Calculated properties

Compound  Case  Functional  Remark  Result
clean Ru(0001)  reaction [C4H9S]* + Ru(dmpd)2 → dmpd* + [C4H9S]Ru(dmpd) (Ru(dmpd)2 = bis(2,4-dimethylpentadienyl)ruthenium) at a full inhibitor layer of butanethiol (bound by BuSH → C4H9S* + ½ H2; 5.7 per nm²), less one molecule per cell,, 1.57 nm² supercell  r2SCAN+rVV10  not checked against measurements; from a constrained structure, not a true saddle  ETS − E(separated reactants) 5.66 eV; ΔE‡ (from the adsorbed state) 6.33 eV
amorphous SiO2 with 4.1 OH/nm²  reaction O-H* + Ru(tmm)(CO)3 → O-Ru(CO)3(tmm·H)* (Ru(tmm)(CO)3 = tricarbonyl(trimethylenemethane)ruthenium) at a full inhibitor layer of butanoic acid (bound by nPrCOOH + OH* → C4H7O2* + H2O; 3.4 per nm²), less one molecule per cell,, 1.45 nm² supercell  HSE06-D3(BJ)//r2SCAN+rVV10  not checked against measurements; an unconfirmed saddle; one patch of a glass that a learned potential made; the slab has a lower form  ETS − E(separated reactants) 0.42 eV; ΔE‡ (from the adsorbed state) 1.04 eV; TS energy on the inhibited surface relative to that on the uninhibited surface, each at its best site 0.30 eV
amorphous Si3N4 with 4.3×10¹⁴ cm⁻² NH2 and 4.3×10¹⁴ cm⁻² NH  reaction [C5HF6O2]* + Hf(NMe2)4 → NMe2* + [C5HF6O2]Hf(NMe2)3 (Hf(NMe2)4 = tetrakis(dimethylamido)hafnium) at a full inhibitor layer of hexafluoroacetylacetone (enol) (bound by Hhfac + NH2* → C5HO2F6* + NH3; 1.7 per nm²), 1.16 nm² supercell  rev-vdW-DF2//r2SCAN+rVV10  not checked against measurements; its edge-sharing tetrahedra may be unusually reactive; one patch of a glass that a learned potential made; the slab has a lower form  ETS − E(separated reactants) 1.57 eV; ΔE‡ (from the adsorbed state) 2.15 eV; ΔE, separated reactants → adsorbed products -1.83 eV; overall energy change of reaction from isolated reactants to isolated products -0.92 eV
clean W(110)  reaction Ru(EtCp)2 → C14H17Ru* + H* (by C-H scission; Ru(EtCp)2 = bis(ethylcyclopentadienyl)ruthenium) at a full inhibitor layer of aniline (bound by aniline → C6H6N* + ½ H2; 2.0 per nm²), 1.48 nm² supercell  r2SCAN+rVV10  not checked against measurements  ETS − E(separated reactants) -0.50 eV; ΔE‡ (from the adsorbed state) 0.61 eV; TS energy on the inhibited surface relative to that on the uninhibited surface, each at its best site 3.52 eV; ΔE, separated reactants → adsorbed products -1.41 eV
amorphous Al2O3 with 7.2 OH/nm²  reaction O-H* + MoO2Cl2 → O-MoO2Cl* + HCl at a full inhibitor layer of benzotriazole (bound by benzotriazole + OH* → C6H4N3* + H2O; 3.6 per nm²), less one molecule per cell,, 1.11 nm² supercell  rev-vdW-DF2//r2SCAN+rVV10  not checked against measurements; one patch of a glass that a learned potential made; the slab has a lower form  ETS − E(separated reactants) -0.19 eV; ΔE‡ (from the adsorbed state) 0.99 eV; ΔE, separated reactants → adsorbed products -0.39 eV; overall energy change of reaction from isolated reactants to isolated products -0.19 eV
amorphous HfO2 with 6.7 OH/nm²  reaction O-[C3H9Si]* + Ru(EtCp)2 → O-Ru(EtCp)* + [C3H9Si]EtCp (Ru(EtCp)2 = bis(ethylcyclopentadienyl)ruthenium) at a full inhibitor layer of (dimethylamino)trimethylsilane (bound by SiMe3(NMe2) + H* → SiC3H9* + C2H7N; 2.5 per nm²), less one molecule per cell,, 1.19 nm² supercell  rev-vdW-DF2//r2SCAN+rVV10  not checked against measurements; a higher saddle may lie on the way; an unconfirmed saddle; one patch of a glass that a learned potential made  ETS − E(separated reactants) 3.30 eV; ΔE‡ (from the adsorbed state) 4.21 eV